Computed values

formula  space group  system  functional  result
ScTa2NbRe2  Cm  -  r2SCAN meta-GGA  computed bandgap energy 0.00 eV
monoclinic AlGaGeO5  Pc, no. 7  neutral vacant Al site (5-fold site), cell size N_atoms = 32  HSEsol  computed widest DOS gap near the Fermi level E_F 2.275 eV; computed energy of the lowest unoccupied state relative to the highest occupied state 0.907 eV; M_tot per cell 3 Bohr magnetons; largest local spin magnetic moment μ_spin 0.631 Bohr magnetons